First-principles data

Crystal; Symmetry; System; Method; Remark; Result
GaN; P63mc; wurtzite structure, under a constant hydrostatic tension of 2 GPa, in tension along [2-1-10], other stresses relaxed, stress and strain counted from the hydrostatic state; PBEsol; -; "true tensile stress (at 27.5% tensile strain) 35.8 GPa; true tensile stress (at 28.7% tensile strain) 35.6 GPa"
GaAs (gallium monoarsenide); F-43m; under uniaxial tension along [100], all other stress components relaxed; RPBE; -; "true tensile stress (at 1% tensile strain) 0.73 GPa; true tensile stress (at 2.5% tensile strain) 1.84 GPa; true tensile stress (at 5% tensile strain) 3.73 GPa; true tensile stress (at 7.5% tensile strain) 5.65 GPa; true tensile stress (at 10% tensile strain) 7.51 GPa; true tensile stress (at 12.5% tensile strain) 9.27 GPa"
NiAl (nickel monoaluminide); Pm-3m; uniaxial deformation normal to the (100) planes, Poisson effect suppressed; RPBE; -; "true tensile stress (at 1.2% tensile strain) 2.22 GPa; true tensile stress (at 3% tensile strain) 5.15 GPa; true tensile stress (at 6% tensile strain) 9.26 GPa; true tensile stress (at 9% tensile strain) 12.6 GPa; true tensile stress (at 12% tensile strain) 15.4 GPa; true tensile stress (at 15% tensile strain) 17.7 GPa"
Ta; Im-3m; under a constant hydrostatic pressure of 4 GPa, in tension along [111], other stresses relaxed, stress and strain counted from the hydrostatic state; PBEsol; -; "true tensile stress (at 1% tensile strain) 2.19 GPa; true tensile stress (at 2.5% tensile strain) 5.23 GPa; true tensile stress (at 5% tensile strain) 9.47 GPa; true tensile stress (at 7.5% tensile strain) 11.9 GPa; true tensile stress (at 8.1% tensile strain) 12.0 GPa; true tensile stress (at 8.8% tensile strain) 12.2 GPa"
Si; Fd-3m; under a constant hydrostatic tension of 2 GPa, in tension along [100], other stresses relaxed, stress and strain counted from the hydrostatic state; PBEsol; -; "true tensile stress (at 15% tensile strain) 18.5 GPa; true tensile stress (at 17.5% tensile strain) 20.9 GPa; true tensile stress (at 20% tensile strain) 22.9 GPa; true tensile stress (at 22.5% tensile strain) 24.1 GPa; true tensile stress (at 25% tensile strain) 24.8 GPa; true tensile stress (at 27.5% tensile strain) 24.4 GPa"
TiSi2 (titanium disilicide); Fddd; C54 phase, b < a < c, uniaxial tension along [110], all other stress components relaxed; PBEsol; -; "true tensile stress (at 1% tensile strain) 2.94 GPa; true tensile stress (at 2.5% tensile strain) 7.03 GPa; true tensile stress (at 5% tensile strain) 12.9 GPa; true tensile stress (at 7.5% tensile strain) 17.6 GPa; true tensile stress (at 10% tensile strain) 21.1 GPa; true tensile stress (at 12.5% tensile strain) 23.6 GPa"
AlN (aluminium nitride); P6_3mc; hexagonal wurtzite, tensile loading parallel to [0001], cell otherwise free to deform; PBEsol; -; "true tensile stress (at 1% tensile strain) 3.17 GPa; true tensile stress (at 2.5% tensile strain) 8.13 GPa; true tensile stress (at 5% tensile strain) 16.5 GPa; true tensile stress (at 7.5% tensile strain) 24.6 GPa; true tensile stress (at 10% tensile strain) 31.8 GPa; true tensile stress (at 12.5% tensile strain) 37.4 GPa"
RuAl; Pm-3m; under a constant hydrostatic pressure of 4 GPa, in tension along [111], other stresses relaxed, stress and strain counted from the hydrostatic state; PBEsol; past the first instability in r2SCAN; true tensile stress (at 30% tensile strain) 25.6 GPa
CoSi2 (cobalt disilicide); Fm-3m; fluorite-type structure, in uniaxial strain normal to (110), lateral lattice held; r2SCAN; past the first instability in r2SCAN; "true tensile stress (at 15% tensile strain) 30.5 GPa; true tensile stress (at 18% tensile strain) 32.1 GPa; true tensile stress (at 21% tensile strain) 32.9 GPa; true tensile stress (at 24% tensile strain) 33.0 GPa; true tensile stress (at 27% tensile strain) 32.6 GPa; true tensile stress (at 30% tensile strain) 31.9 GPa"
Al (aluminium); Fm-3m; uniaxial deformation normal to the (100) planes, Poisson effect suppressed; RPBE; -; "true tensile stress (at 1.2% tensile strain) 1.25 GPa; true tensile stress (at 3% tensile strain) 2.92 GPa; true tensile stress (at 6% tensile strain) 5.21 GPa; true tensile stress (at 9% tensile strain) 6.96 GPa; true tensile stress (at 12% tensile strain) 8.31 GPa; true tensile stress (at 15% tensile strain) 9.36 GPa"